Computed values

[RPBE] GaCuPd4P(001) surface in P4/mmm: S adsorption energy (RPBE) = -0.51 eV